According to r²SCAN, Zr3CrCo8 [R3m] has a states at the Fermi level of 1.01 per eV per atom. According to r2SCAN+rVV10, CsCe$_{2}$S$_{4}$ [Pnma, #62] has a states at the Fermi level of 1.60 per eV per atom. According to r²SCAN, TbCuSi [P63/mmc] has a states at the Fermi level of 0.39 per eV per atom. At the r²SCAN level, La$_{8}$Te [P$\bar{6}$2m, #189] shows a states at the Fermi level of 1.34 per eV per atom. According to r²SCAN, Cs$_{2}$In$_{7}$Bi [P$\bar{4}$m2, #115] has a states at the Fermi level of 0.40 per eV per atom. According to r²SCAN, CoPt$_{4}$ [I4/m, #87] has a states at the Fermi level of 0.89 per eV per atom. At the r²SCAN level, LaPt4GaAl2 [R-3m] shows a states at the Fermi level of 0.24 per eV per atom. According to r²SCAN, BaRh2In9 [P6/mmm] has a states at the Fermi level of 0.17 per eV per atom.